Ru dopant in an asymmetrical Σ9 [1-10] (111)/(-1-15) tilt grain boundary of FCC Cu, substituting for Cu 1.0 Å from the boundary plane, one solute atom per 1.00 nm² / DFT-r2SCAN (remark: this method missed its lab check) / segregation energy from a substitutional site in bulk Cu (negative if bound): -0.07 eV